First-principles data

rhombohedral ordered SnTe0.5Se0.5 (space group R3m) by HSE06 -> calculated direct band gap 0.24 eV
RbZnIn2P3 (space group Ama2) by HSE06 -> calculated direct band gap 1.17 eV
orthorhombic Tl2Te2O7 (space group Imma) by HSE06 -> calculated direct band gap 0.91 eV
Sc2SeS2 (space group Immm) by HSE06 -> calculated direct band gap 2.59 eV, calculated fundamental gap including spin–orbit effects 2.10 eV, theoretical density 3.39 g/cc, energy relative to competing phases 17 meV atom⁻¹
orthorhombic ThSb2O7 (space group Imma) by HSE06 -> calculated direct band gap 3.72 eV, theoretical density 7.19 g/cc, energy relative to competing phases -5 meV atom⁻¹
orthorhombic PtPdS2 (space group Pmna) by HSE06 -> calculated direct band gap 1.26 eV
orthorhombic UKS3 (space group Pnma) by HSEsol -> calculated direct band gap 1.82 eV, calculated fundamental gap including spin–orbit effects 1.45 eV, theoretical density 4.73 g/cc, energy relative to competing phases 57 meV atom⁻¹
monoclinic MgGa(CN2)2(OH) (space group Cc) by r2SCANh -> calculated direct band gap 4.64 eV, calculated fundamental gap including spin–orbit effects 4.59 eV, theoretical density 3.05 g/cc, energy relative to competing phases 133 meV atom⁻¹
tetragonal BeZnTe2 (space group I-42d) by HSE06+D3 -> calculated direct band gap 2.72 eV, calculated fundamental gap including spin–orbit effects 2.36 eV, theoretical density 5.66 g/cc, energy relative to competing phases 8 meV atom⁻¹
RbLuF4 (space group P21/c) by HSE06 -> calculated direct band gap 8.79 eV
monoclinic Nb2Ti3Cu2O12 (space group P2_1/c) by HSE06 -> calculated direct band gap 2.02 eV, theoretical density 4.68 g/cc, energy relative to competing phases 31 meV atom⁻¹
CuAu-ordered copper indium diselenide by HSE06 -> calculated direct band gap 0.68 eV; vs experimental value: CuInSe2 (chalcopyrite, I-42d): band gap 1.04 eV
PrEu2TaO6 (space group P21/c) by HSE06 (remark: 4f levels left out) -> calculated direct band gap 2.26 eV
tetragonal Ga2HgSiAs4 (space group I-4) by HSE06 -> calculated direct band gap 0.60 eV
rhombohedral Ta3TiAu3O11 (space group R-3c) by HSE06 -> calculated direct band gap 2.14 eV
BaTiO(TeO3)2 (space group Ama2) by HSE06 -> calculated direct band gap 3.29 eV